At the r2SCAN+rVV10 level, the reaction Hf-O + H2S → Hf-SH + H-O of one molecule with one Hf-O bond in non-crystalline HfSiO4 (for one 1.97 Å Hf–O bond selected for low product energy, attacked Hf coordinated by 6 O, leaving O by 2 Hf, Hf–O–Hf angle 107°) (remark: this method missed its lab check on reaction energies; a learned potential made the glass; other bonds change too; the search is unsure in glasses with a metal; the attacked bond doesn't fully break) shows a free energy of reaction (each gas at 1 bar, 25 °C) of -0.52 eV, a free energy of reaction (each gas at 1 bar, 400 °C) of 0.10 eV and a free energy of reaction (each gas at 1 bar, 900 °C) of 0.88 eV.
According to r2SCAN+rVV10, the reaction Ti-O + H2S → Ti-SH + H-O of one molecule with one Ti-O bond in non-crystalline TiO2 (attack on Ti bonded to 6 O, cleaving one typical 1.96 Å bond to O that links 3 Ti, at 99° and 102° to that bond) (remark: this method missed its lab check on reaction energies; a learned potential made the glass; other bonds change too; the search is unsure in glasses with a metal; the attacked bond doesn't fully break) has a free energy of reaction (each gas at 1 bar, 25 °C) of 3.06 eV, a free energy of reaction (each gas at 1 bar, 400 °C) of 3.77 eV and a free energy of reaction (each gas at 1 bar, 900 °C) of 4.68 eV.
At the r2SCAN+rVV10 level, the reaction Ge-Se + NH3 → Ge-NH2 + H-Se of one molecule with one Ge-Se bond in non-crystalline GeSe2 (at one 2.4 Å bond picked for a low product, with the attacked Ge bonded to 4 Se, and the leaving Se to 1 Se and 1 Ge at an angle of 108° to the bond) (remark: this method missed its lab check on reaction energies; a learned potential made the glass) shows a free energy of reaction (each gas at 1 bar, 25 °C) of 0.40 eV, a free energy of reaction (each gas at 1 bar, 400 °C) of 0.94 eV and a free energy of reaction (each gas at 1 bar, 900 °C) of 1.61 eV.
At the r2SCAN+rVV10 level, the reaction In-O + HBr → In-Br + H-O of one molecule with one In-O bond in non-crystalline In2O3 (at one representative 2.23 Å In–O bond, attacked In coordinated by 6 O, leaving O by 4 In at 101°, 103° and 114° to that bond) (remark: this method missed its lab check on reaction energies; a learned potential made the glass; other bonds change too; the search is unsure in glasses with a metal; the molecule falls apart with no barrier; the attacked bond doesn't fully break; the gap nearly closes, so one determinant may be unreliable) shows a free energy of reaction (each gas at 1 bar, 25 °C) of 2.17 eV, a free energy of reaction (each gas at 1 bar, 400 °C) of 2.80 eV and a free energy of reaction (each gas at 1 bar, 900 °C) of 3.63 eV.
According to r2SCAN+rVV10, the reaction Si-Si + HCl → Si-Cl + H-Si of one molecule with one Si-Si bond in Si44O66 model of amorphous SiOₓ with x = 1.5 (at one 2.3 Å bond selected for low transition-state energy, attacked Si coordinated by 2 O and 2 Si, leaving Si by 3 O and 1 Si, its other bonds at 107°, 108° and 116° to the breaking bond) (remark: this method missed its lab check on reaction energies; the glass is a bond-switching model) has a free energy of reaction (each gas at 1 bar, 25 °C) of 0.28 eV, a free energy of reaction (each gas at 1 bar, 400 °C) of 0.88 eV and a free energy of reaction (each gas at 1 bar, 900 °C) of 1.64 eV.
At the r2SCAN+rVV10 level, the reaction Ti-O + HCl → Ti-Cl + H-O of one molecule with one Ti-O bond in amorphous SrTiO3 (at one 1.79 Å bond picked for a low transition state, with the attacked Ti bonded to 5 O, and the leaving O to 2 Ti and 1 Sr at angles of 106° and 157° to the bond) (remark: this method missed its lab check on reaction energies; a learned potential made the glass; other bonds change too; the search is unsure in glasses with a metal; the molecule falls apart with no barrier; the attacked bond doesn't fully break) shows a free energy of reaction (each gas at 1 bar, 25 °C) of -0.31 eV, a free energy of reaction (each gas at 1 bar, 400 °C) of 0.30 eV and a free energy of reaction (each gas at 1 bar, 900 °C) of 1.09 eV.
According to r2SCAN+rVV10, the reaction B-O + H2 → B-H + H-O of one molecule with one B-O bond in BSG oxide with a 4:15 B-to-Si atomic ratio (simulation cell Si30B8O72) (at a representative 1.36 Å B–O bond, attacked B coordinated by 3 O, leaving O by 1 B and 1 Si, B–O–Si angle 125°) (remark: this method missed its lab check on reaction energies; the glass is a bond-switching model; the attacked bond doesn't fully break) has a free energy of reaction (each gas at 1 bar, 25 °C) of 1.48 eV, a free energy of reaction (each gas at 1 bar, 400 °C) of 1.97 eV and a free energy of reaction (each gas at 1 bar, 900 °C) of 2.63 eV.
According to r2SCAN+rVV10, the reaction Si-O + HCl → Si-Cl + H-O of one molecule with one Si-O bond in non-crystalline MgSiO3 (at one 1.57 Å bond chosen for a low-energy saddle point, where the Si under attack has 4 O neighbours and the leaving O has 1 Si and 1 Mg, its other bond lying at 117° to this one) (remark: this method missed its lab check on reaction energies; a learned potential made the glass; other bonds change too; the search is unsure in glasses with a metal; the molecule splits at another bond first; the attacked bond doesn't fully break) has a free energy of reaction (each gas at 1 bar, 25 °C) of 1.75 eV, a free energy of reaction (each gas at 1 bar, 400 °C) of 2.37 eV and a free energy of reaction (each gas at 1 bar, 900 °C) of 3.18 eV.
According to r2SCAN+rVV10, the reaction Si-H + HBr → Si-Br + H2 of one molecule with one Si-H bond in amorphous hydrogenated silicon carbide (a-SiC:H) containing 42 at.% hydrogen (Si40C44H60 model) (representative 1.48 Å bond, attacked Si with 1 H, 1 C and 2 Si neighbours, leaving H with 1 Si neighbours) (remark: this method missed its lab check on reaction energies; the glass is a bond-switching model; includes a lasting rearrangement of the glass) has a free energy of reaction (each gas at 1 bar, with the by-product removed to the gas, 25 °C) of 0.09 eV, a free energy of reaction (each gas at 1 bar, with the by-product removed to the gas, 400 °C) of 0.20 eV and a free energy of reaction (each gas at 1 bar, with the by-product removed to the gas, 900 °C) of 0.32 eV.
According to r2SCAN+rVV10, the reaction Sn-O + NH3 → Sn-NH2 + H-O of one molecule with one Sn-O bond in amorphous ZnSnO3 (at one 2.06 Å bond picked as typical, with the attacked Sn bonded to 6 O, and the leaving O to 2 Zn and 2 Sn at angles of 91°, 98° and 104° to the bond) (remark: this method missed its lab check on reaction energies; a learned potential made the glass; other bonds change too; the search is unsure in glasses with a metal; the attacked bond doesn't fully break; includes a lasting rearrangement of the glass) has a free energy of reaction (each gas at 1 bar, 25 °C) of 1.99 eV, a free energy of reaction (each gas at 1 bar, 400 °C) of 2.67 eV and a free energy of reaction (each gas at 1 bar, 900 °C) of 3.55 eV.
At the r2SCAN+rVV10 level, the reaction Si-Si + HCl → Si-Cl + H-Si of one molecule with one Si-Si bond in Si40O70 model of amorphous SiOₓ with x = 1.75 (at one 2.35 Å bond selected for low transition-state energy, attacked Si coordinated by 3 O and 1 Si, leaving Si by 3 O and 1 Si, its other bonds at 102°, 103° and 132° to the breaking bond) (remark: this method missed its lab check on reaction energies; the glass is a bond-switching model) shows a free energy of reaction (each gas at 1 bar, 25 °C) of 0.70 eV, a free energy of reaction (each gas at 1 bar, 400 °C) of 1.32 eV and a free energy of reaction (each gas at 1 bar, 900 °C) of 2.11 eV.
According to r2SCAN+rVV10, the reaction Si-C + CH3OH → Si-OCH3 + H-C of one molecule with one Si-C bond in amorphous SiBCN with 8% H (modelled as Si28B24N54C8H10) (at one 1.82 Å bond picked for a low transition state, with the attacked Si bonded to 3 N and 1 C, and the leaving C to 1 B and 2 Si at angles of 106° and 133° to the bond) (remark: this method missed its lab check on reaction energies; the glass is a bond-switching model; other bonds change too; this glass's gap and easiest reactions may be those of defects; the attacked bond doesn't fully break; counted from a lower form of the glass) has a free energy of reaction (each gas at 1 bar, 25 °C) of -0.40 eV, a free energy of reaction (each gas at 1 bar, 400 °C) of 0.28 eV and a free energy of reaction (each gas at 1 bar, 900 °C) of 1.15 eV.
At the r2SCAN+rVV10 level, the reaction Zr-O + NH3 → Zr-NH2 + H-O of one molecule with one Zr-O bond in non-crystalline ZrSiO4 (single 1.98 Å bond picked for low TS energy, attacked Zr 6-fold coordinated by O, leaving O 2-fold coordinated by Zr, bond angle at that O 103°) (remark: this method missed its lab check on reaction energies; a learned potential made the glass; other bonds change too; the search is unsure in glasses with a metal; the attacked bond doesn't fully break) shows a free energy of reaction (each gas at 1 bar, 25 °C) of 0.03 eV, a free energy of reaction (each gas at 1 bar, 400 °C) of 0.59 eV and a free energy of reaction (each gas at 1 bar, 900 °C) of 1.27 eV.
At the r2SCAN+rVV10 level, the reaction Al-O + H2 → Al-H + H-O of one molecule with one Al-O bond in non-crystalline Zr2Al2O7 (at one 1.86 Å bond of the attacked AlO5 unit, selected for low transition-state energy, the leaving O bound to 2 Al and 2 Zr at 90°, 132° and 140° from the bond) (remark: this method missed its lab check on reaction energies; a learned potential made the glass; other bonds change too; the search is unsure in glasses with a metal) shows a free energy of reaction (each gas at 1 bar, 25 °C) of 1.34 eV, a free energy of reaction (each gas at 1 bar, 400 °C) of 1.87 eV and a free energy of reaction (each gas at 1 bar, 900 °C) of 2.59 eV.
According to r2SCAN+rVV10, the reaction Si-H + HBr → Si-Br + H2 of one molecule with one Si-H bond in amorphous hydrogenated silicon carbonitride (a-SiCN:H) containing 21 at.% hydrogen (Si46N32C26H28 model) (site: 1.49 Å Si–H bond selected for low product energy, Si coordinated by 1 H, 2 N and 1 C, leaving H by 1 Si) (remark: this method missed its lab check on reaction energies; the glass is a bond-switching model; this glass's gap and easiest reactions may be those of defects) has a free energy of reaction (each gas at 1 bar, with the by-product removed to the gas, 25 °C) of -1.13 eV, a free energy of reaction (each gas at 1 bar, with the by-product removed to the gas, 400 °C) of -1.04 eV and a free energy of reaction (each gas at 1 bar, with the by-product removed to the gas, 900 °C) of -0.95 eV.
According to r2SCAN+rVV10, the reaction W-O + HCl → W-Cl + H-O of one molecule with one W-O bond in amorphous WO3 (at one 1.76 Å bond picked for a low product, with the attacked W bonded to 5 O, and the leaving O to 2 W at an angle of 126° to the bond) (remark: this method missed its lab check on reaction energies; a learned potential made the glass; its cells are open ones, with large voids; the search is unsure in glasses with a metal; the molecule splits at another bond first) has a free energy of reaction (each gas at 1 bar, 25 °C) of -0.67 eV, a free energy of reaction (each gas at 1 bar, 400 °C) of -0.08 eV and a free energy of reaction (each gas at 1 bar, 900 °C) of 0.67 eV.
At the r2SCAN+rVV10 level, the reaction Al-O + CH3OH → Al-OCH3 + H-O of one molecule with one Al-O bond in non-crystalline LaAlO3 (at a representative 1.75 Å Al–O bond, attacked Al coordinated by 4 O, leaving O by 2 Al and 2 La at 85°, 121° and 126° to the bond) (remark: this method missed its lab check on reaction energies; a learned potential made the glass; other bonds change too; the search is unsure in glasses with a metal; the attacked bond doesn't fully break) shows a free energy of reaction (each gas at 1 bar, 25 °C) of 2.92 eV, a free energy of reaction (each gas at 1 bar, 400 °C) of 3.68 eV and a free energy of reaction (each gas at 1 bar, 900 °C) of 4.64 eV.
According to r2SCAN+rVV10, the reaction Ge-Se + CH3OH → Ge-OCH3 + H-Se of one molecule with one Ge-Se bond in non-crystalline GeSe (at one 2.58 Å bond picked as typical, with the attacked Ge bonded to 2 Se and 1 Ge, and the leaving Se to 3 Ge at angles of 92° and 93° to the bond) (remark: this method missed its lab check on reaction energies; a learned potential made the glass; other bonds change too; includes a lasting rearrangement of the glass) has a free energy of reaction (each gas at 1 bar, 25 °C) of 2.38 eV, a free energy of reaction (each gas at 1 bar, 400 °C) of 3.09 eV and a free energy of reaction (each gas at 1 bar, 900 °C) of 3.97 eV.
At the r2SCAN+rVV10 level, the reaction Si-O + H2S → Si-SH + H-O of one molecule with one Si-O bond in B- and P-doped silica glass with B:P:Si = 3:2:14 (simulated as Si28B6P4O75) (one 1.66 Å bond chosen for a low-energy saddle point, first coordination shell 4 O around the attacked Si and 1 P + 1 Si around the leaving O, whose bond angle is 123°) (remark: this method missed its lab check on reaction energies; the glass is a bond-switching model; other bonds change too; includes a lasting rearrangement of the glass) shows a free energy of reaction (each gas at 1 bar, 25 °C) of 0.71 eV, a free energy of reaction (each gas at 1 bar, 400 °C) of 1.33 eV and a free energy of reaction (each gas at 1 bar, 900 °C) of 2.12 eV.
According to r2SCAN+rVV10, the reaction Se-Se + HF → Se-F + H-Se of one molecule with one Se-Se bond in amorphous As2Se3 (at one 2.35 Å bond picked for a low transition state, for a low product and as typical, with the attacked Se bonded to 1 Se and 1 As, and the leaving Se to 1 Se and 1 As at an angle of 101° to the bond) (remark: this method missed its lab check on reaction energies; a learned potential made the glass; other bonds change too; the attacked bond doesn't fully break) has a free energy of reaction (each gas at 1 bar, 25 °C) of 1.41 eV, a free energy of reaction (each gas at 1 bar, 400 °C) of 1.93 eV and a free energy of reaction (each gas at 1 bar, 900 °C) of 2.59 eV.
At the r2SCAN+rVV10 level, the reaction La-O + HBr → La-Br + H-O of one molecule with one La-O bond in non-crystalline La2Si2O7 (one scissile bond of 2.41 Å picked for a low-energy TS, attacked La centre bearing 7 O, departing O bearing 1 Si and 2 La at 97° and 121° to the scissile bond) (remark: this method missed its lab check on reaction energies; a learned potential made the glass; other bonds change too; the search is unsure in glasses with a metal; the molecule falls apart with no barrier; the attacked bond doesn't fully break) shows a free energy of reaction (each gas at 1 bar, 25 °C) of -0.82 eV, a free energy of reaction (each gas at 1 bar, 400 °C) of -0.24 eV and a free energy of reaction (each gas at 1 bar, 900 °C) of 0.50 eV.
According to r2SCAN+rVV10, the reaction Si-C + CH3OH → Si-OCH3 + H-C of one molecule with one Si-C bond in amorphous SiOCN with 11% H (modelled as Si40O40N18C10H14) (at one 1.91 Å bond picked for a low transition state, with the attacked Si bonded to 1 O and 3 C, and the leaving C to 4 Si at angles of 106°, 107° and 122° to the bond) (remark: this method missed its lab check on reaction energies; the glass is a bond-switching model) has a free energy of reaction (each gas at 1 bar, 25 °C) of 0.78 eV, a free energy of reaction (each gas at 1 bar, 400 °C) of 1.51 eV and a free energy of reaction (each gas at 1 bar, 900 °C) of 2.45 eV.
At the r2SCAN+rVV10 level, the reaction Si-H + HBr → Si-Br + H2 of one molecule with one Si-H bond in silicon-rich amorphous SiN:H network in which H makes up 13% of the atoms (Si52N56H16 cell) (for a single site chosen for its low-energy transition state, bond length 1.48 Å, the Si under attack bound to 1 H and 3 N and the departing H to 1 Si) (remark: this method missed its lab check on reaction energies; the glass is a bond-switching model) shows a free energy of reaction (each gas at 1 bar, with the by-product removed to the gas, 25 °C) of -0.63 eV, a free energy of reaction (each gas at 1 bar, with the by-product removed to the gas, 400 °C) of -0.53 eV and a free energy of reaction (each gas at 1 bar, with the by-product removed to the gas, 900 °C) of -0.44 eV.
At the r2SCAN+rVV10 level, the reaction Si-CH3 + HBr → Si-Br + CH4 of one molecule with one Si-CH3 bond in OSG (SiCOH) with one methyl group per three Si atoms (modeled as Si30C10O55H30) (attack at the Si of one SiO3C1 unit, 1.83 Å bond taken as typical, leaving C attached to 3 H and 1 Si at 109°, 111° and 112° to this bond) (remark: this method missed its lab check on reaction energies; the glass is a bond-switching model) shows a free energy of reaction (each gas at 1 bar, with the by-product removed to the gas, 25 °C) of -0.81 eV, a free energy of reaction (each gas at 1 bar, with the by-product removed to the gas, 400 °C) of -0.78 eV and a free energy of reaction (each gas at 1 bar, with the by-product removed to the gas, 900 °C) of -0.70 eV.